DFT results

Compound, Space group, System, Functional, Remark, Result
β-Si3N4, P63/m, "C on Si's site next to Ti on Si's site, net spin 0 μB at charge 0 and 1 μB at charge -1, in a metastable form at charge -1", HSE, -, transition level above valence band (0/-1) 3.51 eV; transition level below conduction band (0/-1) 2.26 eV
tetragonal tin(II) oxide, -, interstitial K atom, DD-RSH-CAM + a hydrogenic model with r2SCAN's band mass, an unsure finite-size correction; a lower state may be missing; the host's gap may be too wide; this method missed its lab check, transition level above valence band (+1/0) 0.55 eV
zinc-blende GaAs, F-43m, "Cu on Ga's site next to S on As's site, in its lowest form at each charge", HSE, -, transition level above valence band (0/-1) 0.23 eV; pressure coefficient of the transition level's height above the valence band (0/-1) -4 meV/GPa; pressure coefficient of the transition level's depth below the conduction band (0/-1) 121 meV/GPa
dizinc stannate (Zn₂SnO₄), P4₁22, Sn-site Ni, DD-RSH-CAM, less sure for a partly filled d or f shell; the host's gap may be too wide; this method missed its lab check, transition level above valence band (-1/-2) 3.04 eV; transition level below conduction band (-1/-2) 1.74 eV
interstitial atom of H sitting inside the free-standing GaS monolayer, -, -, r2SCAN+rVV10, such values missed their lab check, transition level above valence band (+1/-1) 1.57 eV; transition level below conduction band (+1/-1) 1.23 eV; transition level relative to the vacuum level (+1/-1) -4.92 eV
Ti adsorbed on free-standing single-layer 2H-MoS₂ with 2% biaxial compressive strain, -, -, rev-vdW-DF2, such values missed their lab check, transition level above valence band (+2/+1) -0.15 eV; transition level below conduction band (+2/+1) 1.96 eV; transition level relative to the vacuum level (+2/+1) -6.21 eV
C-type yttrium sesquioxide, -, "interstitial O, μ_tot(q = +1) = 1 μB, μ_tot(q = 0) = 0 μB", HISS, this method missed its lab check, transition level above valence band (+1/0) 1.26 eV; transition level below conduction band (+1/0) 5.16 eV
w-aluminium nitride, -, "N-site Se, μ_tot(q = +1) = 0 μB, μ_tot(q = 0) = 1 μB", HSE, -, transition level above valence band (+1/0) 5.20 eV; transition level below conduction band (+1/0) 0.40 eV
alpha-molybdic anhydride, Pnma, interstitial W atom, r2SCAN+rVV10 with HSE06 band edges, "a lower state may be missing; spin-orbit coupling matters here, and is left out; less sure for a partly filled d or f shell; an unsure finite-size correction; a charge may not be stable; the host's gap is unsure", transition level above valence band (+5/+4) 1.66 eV; transition level below conduction band (+5/+4) 1.59 eV
baddeleyite-type hafnium(IV) oxide, -, "interstitial Fe atom, μ_tot(q = +2) = 4 μB, μ_tot(q = +1) = 3 μB", r²SCAN, the spin is unsure; this method missed its lab check, transition level above valence band (+2/+1) 2.55 eV; transition level below conduction band (+2/+1) 2.03 eV
W_i in amorphous Ta₃N₅, -, averaged over cells with only the lowest-energy site of each counted, HSE06 on r2SCAN geometries, "not checked against measurements; a learned potential made the glass; charge or spin leaves the guest in some cells; an electronic state is unsure; a charge between them is left out, as it didn't stay on the guest", transition level above valence band (+6/+4) 1.65 eV
ordered Mg₀.₅Zn₀.₅O, Pmc2₁, "Mg-site W, chemically ordered alloy", DD-RSH-CAM, "spin-orbit coupling matters here, and is left out; less sure for a partly filled d or f shell; the host's gap may be too wide", transition level above valence band (+1/0) 5.67 eV; transition level below conduction band (+1/0) 0.07 eV
MgAl2O4 spinel, Fd-3m, interstitial Ru, r2SCAN with HSE06 band edges, a lower state may be missing; the guest may have taken a host atom's site; less sure for a partly filled d or f shell; an unsure finite-size correction; the carriers may be the host's own; a charge may not be stable; the host's gap may be too narrow, transition level above valence band (+5/+4) 0.52 eV; transition level below conduction band (+5/+4) 6.67 eV
ordered Hf₀.₅Zr₀.₅O₂, Pc, "complex formed by Hf-site Sc and a missing O atom, O site, CN = 2 Hf + 2 Zr, ⟨d⟩ = 2.19 Å, M = 1 μB (q = 0) and 0 μB (q = -1), metastable geometry for q = 0", HISS, this method missed its lab check, transition level above valence band (0/-1) 4.76 eV; transition level below conduction band (0/-1) 1.74 eV
wurtzite gallium mononitride, -, "complex formed by Ga-site Mn and a missing N atom, global-minimum configuration found for each charge state", HSE, not checked against measurements, transition level above valence band (0/-1) 3.10 eV; pressure coefficient of the transition level's height above the valence band (0/-1) -8 meV/GPa; pressure coefficient of the transition level's depth below the conduction band (0/-1) 46 meV/GPa
stibnite Sb2S3, Pnma, interstitial Ru, HSE, a lower state may be missing; less sure for a partly filled d or f shell; this method missed its lab check, transition level above valence band (+3/+2) 0.48 eV; transition level below conduction band (+3/+2) 1.36 eV; transition level above valence band (+2/-2) 1.25 eV; transition level below conduction band (+2/-2) 0.59 eV; transition level above valence band (-2/-4) 1.40 eV; transition level below conduction band (-2/-4) 0.44 eV
cubic diamond (carbon), -, "complex formed by a substitutional Be dopant and a substitutional O dopant, μ_tot(q = 0) = 0 μB, μ_tot(q = -1) = 1 μB", HSE, -, transition level above valence band (0/-1) 2.26 eV; transition level below conduction band (0/-1) 3.03 eV
tetragonal germanium(IV) oxide, -, "Ge-site Ga, μ_tot(q = 0) = 1 μB, μ_tot(q = -1) = 0 μB", DD-r2SCAN, -, transition level above valence band (0/-1) 0.92 eV; transition level below conduction band (0/-1) 4.08 eV
2H-molybdenum(IV) telluride, -, Mo-site Gd, HSE, the carriers may be the host's own; not checked against measurements; 4f levels left out, transition level above valence band (0/-1) 0.39 eV; transition level below conduction band (0/-1) 0.82 eV; transition level above valence band (-1/-2) 0.74 eV; transition level below conduction band (-1/-2) 0.47 eV
ordered ZnSe₀.₂₅S₀.₇₅, P4̄3m, "Zn-site Co, chemically ordered alloy", HSE, less sure for a partly filled d or f shell; the host's gap may be too narrow; this method missed its lab check, transition level above valence band (0/-1) 2.82 eV; transition level below conduction band (0/-1) 0.22 eV
hafnon (hafnium(IV) silicate), -, "complex formed by Si-site B and O-site F, global-minimum configuration found for each charge state", HSE, the pair may not be bound; not checked against measurements, transition level above valence band (0/-2) 6.50 eV; pressure coefficient of the transition level's height above the valence band (0/-2) 14 meV/GPa; pressure coefficient of the transition level's depth below the conduction band (0/-2) 10 meV/GPa
α-Al2O3, R-3c, "La on Al's site next to interstitial O, in its lowest form at each charge", HSE, not checked against measurements, transition level above valence band (0/-2) 4.29 eV; pressure coefficient of the transition level's height above the valence band (0/-2) 7 meV/GPa; pressure coefficient of the transition level's depth below the conduction band (0/-2) 45 meV/GPa
Sn_i in amorphous Zr₂Al₂O₇, -, averaged over cells with only the lowest-energy site of each counted, HSE06 on r2SCAN geometries, not checked against measurements; a learned potential made the glass, transition level above valence band (+4/+2) 2.77 eV
an extra Au atom in amorphous Al2O3, -, mean over cells' lowest sites, r²SCAN, not checked against measurements; a learned potential made the glass, transition level above valence band (+3/+1) 0.17 eV; transition level above valence band (+1/-1) 2.25 eV
Si-rich a-SiN:H (13% H) containing one added Co atom, -, averaged over cells with only the lowest-energy site of each counted, r²SCAN, not checked against measurements; the glass is a bond-switching model; charge or spin leaves the guest in some cells; inside a band, transition level above valence band (+2/+1) -0.39 eV
diarsenic triselenide (As₂Se₃), C2/m, "As-site Ag, Wyckoff letter i, multiplicity 4, bonded to 6 Se, mean bond length 2.68 Å", r2SCAN+rVV10 with HSE06 band edges, less sure for a partly filled d or f shell; a charge may not be stable; this method missed its lab check, transition level above valence band (0/-1) 0.24 eV; transition level below conduction band (0/-1) 0.82 eV; transition level above valence band (-1/-2) 0.28 eV; transition level below conduction band (-1/-2) 0.79 eV; transition level above valence band (-2/-4) 0.93 eV; transition level below conduction band (-2/-4) 0.13 eV
Si2CN4, Aea2, interstitial Mo, DD-RSH-CAM, a lower state may be missing; less sure for a partly filled d or f shell; this method missed its lab check, transition level above valence band (+3/+2) 1.48 eV; transition level below conduction band (+3/+2) 5.98 eV; transition level above valence band (+2/0) 3.43 eV; transition level below conduction band (+2/0) 4.03 eV; transition level above valence band (0/-1) 4.48 eV; transition level below conduction band (0/-1) 2.98 eV
rhombohedral barium metatitanate, -, O-site S, r2SCAN with HSE06 band edges, the host's gap is unsure, transition level above valence band (+4/+2) 1.32 eV; transition level below conduction band (+4/+2) 2.64 eV; transition level above valence band (+2/0) 1.40 eV; transition level below conduction band (+2/0) 2.56 eV
rutile SnO2, P42/mnm, "Os on Sn's site, net spin 1 μB at charge +3 and 0 μB at charge +2", DD-r2SCAN, -, transition level above valence band (+3/+2) 0.57 eV; transition level below conduction band (+3/+2) 3.42 eV
rhombohedral lanthanum aluminium oxide, -, interstitial Cl atom, HSE, a lower state may be missing; r2SCAN misplaces the host's 4f levels; the carriers may be the host's own; a charge may not be stable; the host's gap may be too narrow; the guest may have taken a host atom's site; this method missed its lab check, transition level above valence band (+2/+1) 0.42 eV; transition level below conduction band (+2/+1) 5.06 eV
manganese substituting for molybdenum next to one hydrogen adatom in free-standing monolayer 2H-MoSe₂, -, -, rev-vdW-DF2, the same atoms are lower as another defect; such values missed their lab check, transition level above valence band (0/-1) 1.15 eV; transition level below conduction band (0/-1) 0.34 eV; transition level relative to the vacuum level (0/-1) -4.38 eV
free-standing 1T-ZrSe₂ monolayer with Si at the Se site, -, -, rev-vdW-DF2, depends on the cell's size; a carrier spreads over the cell; one charge is never the lowest in HSE06 (negative U); such values missed their lab check, transition level above valence band (0/-1) 0.83 eV; transition level below conduction band (0/-1) -0.37 eV; transition level relative to the vacuum level (0/-1) -4.93 eV